DFT results

monoclinic AlNbO4 [C2/m] was studied in r²SCAN (remark: without LO-TO splitting), where its highest zone-center phonon equals 942 cm⁻¹.
Within MACE-MPA-0 (machine-learned potential), orthorhombic PtAgIrNb [Pmmm] is found to have a volume of 16.0 Å³ per atom.
rhombohedral Sn2VS3Se3 [R3] was studied in MS-PBEl, where its density of states within about 0.2 eV of the Fermi level equals 0.277 states/eV per atom.
Within HSE, W3Te4 [P63/m] (+3% uniaxial strain along [1-100]) is found to have a density of states within about 0.4 eV of the Fermi level of 0.420 states/eV per atom, an energy relative to the unstrained cell of 3.990 meV/atom and a uniaxial stress, positive in tension of 1.751 GPa.
monoclinic Ga3Ag2LiO6 [C2/m] was studied in GGA-PBEsol, where its volume equals 11.6 Å³ per atom.
Within AM05, Ag5Si [Amm2] is found to have a density of states within about 0.4 eV of the Fermi level of 0.326 states/eV per atom.
Within PET-OMAD-S (machine-learned potential), scheelite-type VScO4 is found to have a shear modulus (Hill average) of 46.87 GPa, a Young's modulus (Hill average) of 128.7 GPa, an elastic constant C11 of 294.2 GPa, an elastic constant C12 of 139.6 GPa, an elastic constant C13 of 107.1 GPa and an elastic constant C33 of 234.4 GPa.
Within r2SCAN+rVV10, trigonal BTeF [P3m1] (remark: doubtful) is found to have a hole mass (harmonic mean over directions) of 0.261 m_e.
tetragonal In3TiSc2 [P4/mmm] was studied in r²SCAN (remark: doubtful: two programs disagree under PBEsol), where its density of states within about 0.4 eV of the Fermi level equals 0.562 states/eV per atom and its largest spin moment on one atom equals 1.089 μB.
monoclinic Ga2PSb [C2/m] was studied in optB86b-vdW, where its volume equals 20.3 Å³ per atom.
Within GGA-PBEsol, Ir6Cd3AlGa2 [Cmmm] is found to have a density of states within about 0.4 eV of the Fermi level of 0.455 states/eV per atom, a shear modulus (Hill average) of 78.85 GPa, a Young's modulus (Hill average) of 210.2 GPa, a highest zone-centre vibration of the computed cell of 336.4 cm⁻¹, an energy of mixing from Ir2CdAl and Ir2CdGa in the P4/mmm structure of 0.487 meV/atom and a Poisson's ratio (Hill average) of 0.333.
tetragonal Pt2LaGe2 [I4/mmm] was studied in HSE, where its density of states within about 0.2 eV of the Fermi level equals 0.460 states/eV per atom.
monoclinic VTi3C2Si2 [Pm] was studied in HSE, where its calculated band gap equals 0.00 eV.
Within OFR2, Cu4AgIn [Cmmm] is found to have a formation energy of 0.04 eV per atom.
Within optB88-vdW, tetragonal Pd6ZrSb [P4/mmm] is found to have a volume of 16.5 Å³ per atom.
Within GGA-PBEsol, tetragonal Mn2PrSi2 [I4/mmm] is found to have a magnetic moment of 1.01 μB per atom.
Within HISS, Lu2PbI2 [R-3m] (-2.25% biaxial strain in the (0001) plane) is found to have a calculated smallest direct gap of 1.077 eV.
Within r²SCAN, TaNbAu2 [P4/mmm] (remark: doubtful) is found to have a density of states within about 0.2 eV of the Fermi level of 0.631 states/eV per atom and a mean Fermi velocity of 4.933 10⁵ m/s.
tetragonal CsIF [I4/mmm] was studied in GGA-PBEsol, where its static dielectric constant equals 10.8.
Within PBEsol+D3, tetragonal Mg2Li2SbAs [P4mm] is found to have a lowest optical phonon at the zone centre (negative if imaginary) of 34.30 cm⁻¹.
Within optPBE-vdW, tetragonal Sr4AsBiO [I4mm] (lattice fixed to that of Sr4PBiO) is found to have a calculated smallest direct gap of 1.184 eV.
tetragonal Zn3Cu2Rh [P4/mmm] was studied in HISS, where its density of states within about 0.2 eV of the Fermi level equals 0.210 states/eV per atom.
monoclinic Mo2ZrO8 [C2/m] ([100]–[010] shear strain: +3.38%) was studied in HSE06+D3(BJ), where its calculated smallest direct gap equals 4.746 eV, its energy relative to the unstrained cell equals 2.282 meV/atom and its shear stress equals 1.421 GPa.
monoclinic Zr2TiWS8 [C2/m] was studied in PET-MAD-S 1.6 (machine-learned potential), where its volume equals 21.2 Å³ per atom.